Simulation summary

| crystal | symmetry | system | theory | remark | result | measured |
|---|---|---|---|---|---|---|
| TiReS3Se | No. 160 | - | LDA | - | density of states N(E) averaged over approximately E_F ± 0.2 eV 0.791 states/eV per atom; maximum atom-resolved spin moment 0.001 μ_B | - |
| GeWSSe3 | Pm | on the lattice of SnWSSe3 | rVV10 | - | density of states N(E) averaged over approximately E_F ± 0.2 eV 0.228 states/eV per atom | - |
| Cu2Sb-type MnAlGe | P4/nmm | -2.25% biaxial strain in the (001) plane | r²SCAN | - | density of states N(E) averaged over approximately E_F ± 0.2 eV 0.297 states/eV per atom; spin polarization around the Fermi energy 31.11 %; maximum atom-resolved spin moment 2.263 μ_B | unstrained MnAlGe (Cu2Sb type, P4/nmm): ordered moment 1.7 μB (for Mn, M(I) site) |
| FeCo2Pd5 | No. 65 | - | GGA-PBEsol | - | density of states N(E) averaged over approximately E_F ± 0.2 eV 1.215 states/eV per atom; spin polarization around the Fermi energy -72.57 %; maximum atom-resolved spin moment 3.068 μ_B | - |
| Ru2CuAl6 | No. 12 | +2.4% uniaxial strain parallel to [100] | SCAN | - | density of states N(E) averaged over approximately E_F ± 0.2 eV 0.200 states/eV per atom | - |
| Nb3Al | No. 123 | - | WC | - | density of states N(E) averaged over approximately E_F ± 0.2 eV 0.666 states/eV per atom | - |
| TaCo4Au | No. 216 | - | r²SCAN | - | density of states N(E) averaged over approximately E_F ± 0.2 eV 1.032 states/eV per atom; spin polarization around the Fermi energy -65.87 %; maximum atom-resolved spin moment 1.763 μ_B | - |
| Nb6NiBi2 | No. 189 | lattice parameters set to Mn6NiBi2 values | LDA | doubtful: it relaxed to a cell whose proportions differ from the given one's by over 8% | density of states N(E) averaged over approximately E_F ± 0.2 eV 0.855 states/eV per atom | - |
| Mo3Co4Sn2 | No. 164 | - | GGA-PBEsol | - | density of states N(E) averaged over approximately E_F ± 0.2 eV 1.094 states/eV per atom; spin polarization around the Fermi energy -28.63 %; maximum atom-resolved spin moment 1.327 μ_B | - |
| PuCl3 | - | sheet | GGA-PBEsol | doubtful | density of states N(E) averaged over approximately E_F ± 0.2 eV 2.191 states/eV per atom; spin polarization around the Fermi energy 100 % | - |
| CoNi4Ag3 | P4mm | +1.5% biaxial strain in the (100) plane | r²SCAN | - | density of states N(E) averaged over approximately E_F ± 0.2 eV 0.802 states/eV per atom; spin polarization around the Fermi energy -63.05 %; maximum atom-resolved spin moment 2.043 μ_B | - |
| Hf3IrAu2Al3 | No. 189 | 4 GPa | r²SCAN | - | density of states N(E) averaged over approximately E_F ± 0.2 eV 0.426 states/eV per atom | - |
| Ta8Ge | No. 139 | - | HSE06 | - | density of states N(E) averaged over approximately E_F ± 0.2 eV 0.632 states/eV per atom | - |
| Mn6NiAl | No. 200 | - | MS-PBEl | - | density of states N(E) averaged over approximately E_F ± 0.2 eV 0.698 states/eV per atom; spin polarization around the Fermi energy -40.84 %; maximum atom-resolved spin moment 3.611 μ_B | - |
| MnFe2Pt2Ni | No. 123 | - | revTPSS | not the ground state | density of states N(E) averaged over approximately E_F ± 0.2 eV 0.822 states/eV per atom; spin polarization around the Fermi energy -54.74 %; maximum atom-resolved spin moment 3.713 μ_B | - |
| La2Ni3 | No. 64 | -1% uniaxial strain parallel to [001] | LDA | - | density of states N(E) averaged over approximately E_F ± 0.2 eV 0.825 states/eV per atom; ΔE vs. the undeformed cell 0.272 meV atom⁻¹; σ (uniaxial, tension positive) -0.463 GPa | - |
| CoNi3Cu4 | No. 99 | - | OFR2 | - | density of states N(E) averaged over approximately E_F ± 0.2 eV 0.704 states/eV per atom; spin polarization around the Fermi energy -51.10 %; maximum atom-resolved spin moment 1.720 μ_B | - |
| AuZnGa2 | No. 63 | - | r²SCAN+SOC | - | density of states N(E) averaged over approximately E_F ± 0.2 eV 0.258 states/eV per atom | - |
| La3In2Ge4 | No. 12 | - | HSE06 | - | density of states N(E) averaged over approximately E_F ± 0.2 eV 0.336 states/eV per atom | - |
| Ir3NiCu2 | No. 99 | - | BLYP | - | density of states N(E) averaged over approximately E_F ± 0.2 eV 0.978 states/eV per atom | - |
| ZrSc2Pt3Hg3 | No. 38 | lattice parameters set to ZrSc2Pt3Zn3 values | r²SCAN | - | density of states N(E) averaged over approximately E_F ± 0.2 eV 0.653 states/eV per atom | - |
| Hf2VS2Se4 | No. 164 | -1.6% uniaxial strain parallel to [0001] | r²SCAN+D3(BJ) | - | density of states N(E) averaged over approximately E_F ± 0.2 eV 0.250 states/eV per atom; spin polarization around the Fermi energy 76.24 %; maximum atom-resolved spin moment 1.439 μ_B; ΔE vs. the undeformed cell 0.722 meV atom⁻¹; σ (uniaxial, tension positive) -0.620 GPa | - |
| TiNi4Al5 | No. 123 | (001) biaxial strain, ε = +2% | r²SCAN | - | density of states N(E) averaged over approximately E_F ± 0.2 eV 0.468 states/eV per atom; ΔE vs. the undeformed cell 6.781 meV atom⁻¹; direction-averaged in-plane stress σ_ip (positive for tension) 4.260 GPa | - |
| ZrSc2Pt3In3 | No. 38 | - | r²SCAN+D3(BJ) | - | density of states N(E) averaged over approximately E_F ± 0.2 eV 0.507 states/eV per atom | - |